At the r²SCAN+rVV10 level, NEt3 adsorbed on bare β-Mo2N(001) (adsorbed as the whole molecule, 0.69 per square nanometre) (remark: the surface is metastable, as it has a lower form) shows a shortest adsorbate–surface N–Mo distance of 2.42 Å, a largest change in C-N bond length on adsorption of 0.039 Å and a largest change in C-H bond length on adsorption of 0.022 Å.